First-principles data

Task: estimate the PBEsol + Landauer transport result for O at the (221)[1-10] Σ9 STGB of fcc Ir (solute in place of Ir, solute density per area 2.25 nm⁻²) (remark: the same calculation in r2SCAN missed its lab check on pure metals' clean boundaries; may not be converged).
Answer: specific resistance added to the clean boundary's 0.077 fΩ m², specific resistance 0.687 fΩ m², mean electron reflection probability 57.6 % and Landauer conductance per area 0.8386 ×10¹⁵ S/m²